Calculated properties

crystal, symmetry, case, method, remark, a_iso(²⁷Al) [MHz], b(²⁷Al) = (A∥ − A_iso)/2 [MHz]
wurtzite AlN, P63mc, "Cr on Al's site, charge +1, spin 1, about C3v symmetry, nucleus: Al with 4 N at 1.88 to 1.93 Å, 3.13 Å from the atom with the most spin, mean of 6 alike", PBEsol on HSE06 geometries, the isotropic part lacks core polarization, 9.14, 0.99
alpha-Al2O3, R-3c, "Cl on O's site next to Y on Al's site, charge 0, spin 1/2, about C1 symmetry, nucleus: Al with 6 O at 1.83 to 2.02 Å, 2.89 Å from the atom with the most spin", r²SCAN on HSE06 geometries, this charge is never the stable one; the isotropic part lacks core polarization, 30.2, 0.27